Calculated properties

Crystal  Symmetry  Functional  Result
LiTlHfF<sub>6</sub>  P-31c, trigonal  r2SCAN meta-GGA  nearest neighbours (Hf–F) 2.00 Å; nearest neighbours (Li–F) 2.04 Å; nearest neighbours (Tl–F) 2.81 Å
Na<sub>2</sub>InNpCl<sub>8</sub>  P-1, triclinic  r²SCAN+rVV10  nearest neighbours (In–Cl) 2.46 Å; nearest neighbours (Np–Cl) 2.68 Å; nearest neighbours (Na–Cl) 2.72 Å
CeGdCl<sub>3</sub>  C2/m, monoclinic  r²SCAN+U  nearest neighbours (Gd–Cl) 2.74 Å; nearest neighbours (Ce–Cl) 2.87 Å
Cu<sub>3</sub>TeS<sub>3</sub>F  R3m, rhombohedral  r2SCAN meta-GGA  nearest neighbours (Cu–F) 2.17 Å; nearest neighbours (Cu–S) 2.25 Å; nearest neighbours (Te–S) 2.41 Å
Ni<sub>9</sub>InGe<sub>2</sub>  P4/mmm, tetragonal  r2SCAN meta-GGA  nearest neighbours (Ni–Ge) 2.46 Å; nearest neighbours (Ni–Ni) 2.49 Å; nearest neighbours (Ni–In) 2.54 Å
Sc<sub>4</sub>IrAu<sub>2</sub>  R-3m, rhombohedral  r2SCAN meta-GGA  nearest neighbours (Sc–Ir) 2.83 Å; nearest neighbours (Sc–Au) 2.84 Å
Zr<sub>2</sub>TiTe<sub>4</sub>  C2/m, monoclinic  r²SCAN+rVV10  nearest neighbours (Ti–Te) 2.79 Å; nearest neighbours (Zr–Te) 2.87 Å
CeNiIn  P-62m  r2SCAN meta-GGA  nearest neighbours (Ni–In) 2.69 Å; nearest neighbours (Ce–Ni) 2.98 Å
Cs<sub>2</sub>AgMg<sub>2</sub>F<sub>7</sub>  I4/mmm, tetragonal  r2SCAN meta-GGA  nearest neighbours (Mg–F) 1.92 Å; nearest neighbours (Ag–F) 2.78 Å; nearest neighbours (Cs–F) 2.89 Å
NaNi2H3S2O10  C2/m  r²SCAN+U  nearest neighbours (H–O) 0.97 Å; nearest neighbours (S–O) 1.45 Å; nearest neighbours (Ni–O) 1.98 Å; nearest neighbours (Na–O) 2.40 Å
Na<sub>14</sub>Zn<sub>2</sub>S<sub>9</sub>  P-3, trigonal  r2SCAN meta-GGA  nearest neighbours (Zn–S) 2.40 Å; nearest neighbours (Na–S) 2.74 Å
Sc<sub>2</sub>Pt<sub>2</sub>Bi  P4/mbm, tetragonal  r2SCAN meta-GGA  nearest neighbours (Sc–Pt) 2.80 Å; nearest neighbours (Pt–Bi) 3.04 Å
Rb<sub>2</sub>Zn<sub>3</sub>ScF<sub>12</sub>  R-3m, rhombohedral  r2SCAN meta-GGA  nearest neighbours (Zn–F) 1.93 Å; nearest neighbours (Sc–F) 2.01 Å; nearest neighbours (Rb–F) 3.11 Å
PmTm<sub>3</sub>S<sub>6</sub>  P2<sub>1</sub>/m, monoclinic  r2SCAN meta-GGA  nearest neighbours (Tm–S) 2.62 Å; nearest neighbours (Pm–S) 2.87 Å
BaMg2Ag2  I4/mmm  r2SCAN meta-GGA  nearest neighbours (Mg–Ag) 2.77 Å; nearest neighbours (Ba–Ag) 3.67 Å
Ba<sub>3</sub>SnS<sub>4</sub>  Pmm2, orthorhombic  r²SCAN+rVV10  nearest neighbours (Sn–S) 2.66 Å; nearest neighbours (Ba–S) 3.09 Å